We ran r2SCAN on Ir₉W₂Ti (P4/mmm, no. 123) and found that its absorption cross section per unit volume of a small sphere in water from 400 to 700 nm is 6.0 μm²/μm³ and its absorption cross section per unit volume of a small sphere in water from 700 to 1350 nm is 2.7 μm²/μm³.
When AuCaSb (R3m, no. 160) is calculated with r²SCAN+rVV10, the absorption cross section per unit volume of a small sphere in water from 400 to 700 nm is 12 μm²/μm³ and the absorption cross section per unit volume of a small sphere in water from 700 to 1350 nm is 3.2 μm²/μm³.
We ran r2SCAN on Zn₂Au₉MgCa₂ (C222, no. 21) and found that its absorption cross section per unit volume of a small sphere in water from 400 to 700 nm is 22 μm²/μm³ and its absorption cross section per unit volume of a small sphere in water from 700 to 1350 nm is 4.2 μm²/μm³.
When ZnPtPd (Cm, no. 8) is calculated with r2SCAN, the absorption cross section per unit volume of a small sphere in water from 400 to 700 nm is 19 μm²/μm³ and the absorption cross section per unit volume of a small sphere in water from 700 to 1350 nm is 4.4 μm²/μm³.
We ran r2SCAN on GaAuPd₄ (Cmmm, no. 65) and found that its absorption cross section per unit volume of a small sphere in water from 400 to 700 nm is 20 μm²/μm³ and its absorption cross section per unit volume of a small sphere in water from 700 to 1350 nm is 4.4 μm²/μm³.
We ran r2SCAN on AlPbTeO₆ (P3̄1c, no. 163) and found that its absorption cross section per unit volume of a small sphere in water from 400 to 700 nm is 11 μm²/μm³ and its absorption cross section per unit volume of a small sphere in water from 700 to 1350 nm is 10 μm²/μm³.
When WScC₂ (R3̄m, no. 166) is calculated with r2SCAN, the absorption cross section per unit volume of a small sphere in water from 400 to 700 nm is 14 μm²/μm³ and the absorption cross section per unit volume of a small sphere in water from 700 to 1350 nm is 8.4 μm²/μm³.
When Zr4AsP2 (Cmcm) is calculated with r2SCAN, the absorption cross section per unit volume of a small sphere in water from 400 to 700 nm is 18 μm²/μm³ and the absorption cross section per unit volume of a small sphere in water from 700 to 1350 nm is 5.8 μm²/μm³.